Within DFT-LDA, Ti4PbC3Ge2 (space group R3m, #160) (at 6 GPa) is found to have a volume of 15.6 Å³/atom.

Within DFT (PBEsol), Sn3SiGe2 (space group Imm2, #44) (-1% biaxial strain in the (001) plane) is found to have a longest distance from Si to its first shell of neighbours of 2.593 Å and a strain normal to the (001) plane of 0.933 %.

Within r²SCAN+rVV10, Sr2NbSnO6 (space group C2/m) (remark: doubtful: it includes the strain energy of another functional's geometry) is found to have a formation energy of -2.77 eV/atom.

Within r2SCAN meta-GGA, hafnium oxide (space group C2/m, #12) is found to have a mean distance from the Hf site to its first shell of neighbours of 2.069 Å.

Within MACE-MPA-0 (machine-learned potential), CrHf4N5 (space group I4/m, #87) (-2% biaxial strain in the (001) plane) is found to have an energy relative to the unstrained cell of 13.93 meV/atom and a mean in-plane stress, positive in tension of -10.76 GPa.

PbZnV4C2 (space group P-6m2, #187) was studied in MACE-MPA-0 (machine-learned potential), where its shear modulus (Hill average) equals 67.47 GPa, its Young's modulus (Hill average) equals 177.3 GPa, its elastic constant C11 equals 271.5 GPa, its elastic constant C12 equals 109.2 GPa, its elastic constant C13 equals 111.7 GPa and its elastic constant C33 equals 226.5 GPa.

Within HSE06@PBE, a two-dimensional crystal of MoWTe4 is found to have an electron affinity of 3.42 eV.

FePtPd6 (space group P4/mmm) was studied in EAM (force field), where its elastic constant C44 equals 86.28 GPa.

K5CuSe3 (space group P-62m) was studied in DFT (PBEsol), where its formation energy equals -0.83 eV/atom.

Within DFT (PBEsol), Ta4ZrC5 (space group R-3m, #166) (at 5 GPa) is found to have a density of states within about 0.2 eV of the Fermi level of 0.274 states/eV per atom.

Within PW91, AuCuSn2 (space group P3m1) is found to have a calculated band gap of 0.00 eV.

Within DFT-LDA, rhombohedral trinickel diselenide (-1.5% biaxial strain in the (0001) plane) (remark: without LO-TO splitting) is found to have a highest zone-center phonon frequency of 307 cm-1.

Within SevenNet-l3i5 (machine-learned potential), SrSiCO (space group P3m1) is found to have a formation energy of 0.01 eV/atom.

Within r2SCAN meta-GGA, rock-salt KCl (space group Fm-3m) is found to have a density of 1.989 g/cm³, a mean distance to the nearest neighbour of 3.145 Å, a lattice constant a of 6.290 Å and a mean distance from the K site to its 6 nearest neighbours of 3.145 Å. Experiment gives it a density of 1.99 g/cm³ (sylvite, specific gravity) and a = 6.28 Å (298 K, x-ray diffraction).

Within DFT (PBE), L12 Pt3Mn (space group Pm-3m, #221) is found to have a density of states within about 0.2 eV of the Fermi level of 0.794 states/eV per atom, a mean Fermi velocity of 4.157 10⁵ m/s, a spin polarisation near the Fermi level of 27.75 % and a largest spin moment on one atom of 3.741 μB. Experiment gives it an ordered moment of 3.6 μB (Cu3Au type, for Mn, 77 K, neutron diffraction and magnetization).

Mg2SnSiN4 (space group C2) (at 8 GPa) was studied in HSE06@PBE, where its calculated smallest direct gap equals 3.835 eV.